Calculated properties

When PtPdNi2Ge4 (Pm, monoclinic) (-1% isotropic strain within the (001) plane) is calculated with DFT-r2SCAN, the unit cell dimension a is 5.485 Å, the lattice parameter b is 3.527 Å, the cell parameter along the c axis is 6.105 Å, the mass density is 9.976 g/cm3, the average nearest-neighbor distance is 2.414 Å and the min. Pt–1NN distance is 2.405 Å.

When AlB5N6 (P-6m2, hexagonal) is calculated with PBE+D3(BJ), the unit cell dimension a is 2.643 Å, the cell parameter along the c axis is 20.22 Å, the mass density is 2.241 g/cm3 and the average nearest-neighbor distance is 1.526 Å.

We ran DFT-r2SCAN on AlNbRu6 (P4/mmm, tetragonal) (+1.2% isotropic strain within the (001) plane) and found that its unit cell dimension a is 3.906 Å, its cell parameter along the c axis is 7.474 Å, its mass density is 10.58 g/cm3, its average nearest-neighbor distance is 2.683 Å, its min. Nb–1NN distance is 2.743 Å and its longest Nb bond length in the first coordination shell is 2.762 Å.

We ran DFT-r2SCAN on In2BSb3 (Imm2) (+1.2% uniaxial strain along [001]) and found that its unit cell dimension a is 4.246 Å, its lattice parameter b is 12.89 Å, its cell parameter along the c axis is 6.317 Å, its mass density is 5.819 g/cm3, its average nearest-neighbor distance is 2.489 Å and its min. B–1NN distance is 2.291 Å.